Computed values

With r2SCANh, we obtain for Be8Ge8SbAs3P12 [C2] a theoretical Eg (with SOC) of 1.30 eV, a calculated density of 3.91 g/cc and an energy relative to the most stable decomposition products of 19 meV per atom.
Calculations on a bixbyite-type ferric oxide(111) slab with r2SCAN+U (remark: with the H2O split) yield an energy of adsorption of H2O at a metal or metalloid ion site of -1.19 eV and a ΔΔE_ads(H2O − NH3) at a metal/metalloid ion site of -0.21 eV.
Calculations on HfCuGa [P63/mmc] with PBEsol yield a V/N of 16 Å³/atom.
Calculations on a BeV20Si4C7(101) slab [#35] with r²SCAN yield a specific surface energy of 3.1 J/m².
Calculations on ZnAl10O16 [R3m] with r²SCAN yield a shear modulus μ of 115 GPa and a Young modulus of 292 GPa.
With r2SCANh, we obtain for LiGeSbTe3 [#1] a theoretical Eg of 0.8 eV.
With r²SCAN, we obtain for an olivine-type Ca2SiSe4(100) slab a VBM depth below vacuum of 5.8 eV.
With r2SCAN+rVV10, we obtain for the (001) surface of SrGe2P2 [P42mc] a specific surface energy of 0.9 J/m².
Calculations on CrPt2 [P4/mmm] with r²SCAN yield a calculated density of 16.72 g/cc, an energy relative to the most stable decomposition products of 14 meV per atom, a crystal binding energy relative to isolated atoms of 5.35 eV/atom and a density of states at the Fermi energy of 0.95 per eV per atom.
Calculations on Ba3PtO4 [P4/mbm] with r2SCAN+rVV10 yield a V/N of 19 Å³/atom.
When TlBiS2 (R-3m) is measured, the band gap is 0.4 eV. Calculations on thallium bismuth sulfide [#166] with HSE06 yield a theoretical Eg of 0.8 eV.
Calculations on the (10-11) surface of Pd3Se2 [R32] with RPBE yield a H adsorption energy (RPBE) of 0.31 eV, a S adsorption energy (RPBE) of 0.28 eV and a hydrogen adsorption energy minus sulfur adsorption energy calculated with the RPBE functional of 0.03 eV.
Calculations on Al4PbCaO8 [#4] with r²SCAN yield a magnetization M of 0.0 μB/atom.
Calculations on InSbSe2 [#166] with r2SCAN+rVV10 yield a calculated density of 6.15 g/cc, an energy relative to the most stable decomposition products of 162 meV per atom, a crystal binding energy relative to isolated atoms of 3.04 eV/atom and a density of states at the Fermi energy of 0.04 per eV per atom.
With PET-MAD, on structures that it relaxed and DFT didn't, we obtain for an Ir2GdB2(111) slab [#70] (remark: on (111), with the saddle 1.17 eV below the gas) a dissociative adsorption barrier of gas-phase H2O (MLIP, on MLIP-relaxed structures) of 0.00 eV.
Calculations on an YCsS4(110) slab [#125] with r2SCAN+rVV10 yield a specific surface energy of 0.5 J/m².
Calculations on Sn2Nb3Ti3 [#155] with r²SCAN yield a magnetization M of 0.2 μB/atom.
With r2SCAN+rVV10, we obtain for InAu5Sr [#119] a shear modulus μ of 23 GPa and a Young modulus of 65 GPa.
Calculations on MnLi2F4 [#15] with r2SCAN+U yield a formation enthalpy of -3.0 eV/atom.
Calculations on V8N [C2/m] with r²SCAN yield a V/N of 12 Å³/atom.
With r²SCAN, we obtain for Sr2MgAg2 [P4/mbm] a V/N of 30 Å³/atom.
Calculations on a ScBC(10-12) slab [#194] with r²SCAN yield a work function of 3.6 eV.
With r²SCAN, we obtain for ZrCuSiAs-type ZnLaAsO [#129] a bulk modulus B of 75 GPa.
With r²SCAN, we obtain for a Be_i center in PbZr3O [#63] a change in total magnetization of the cell upon insertion of one Be atom of 0.00 μB.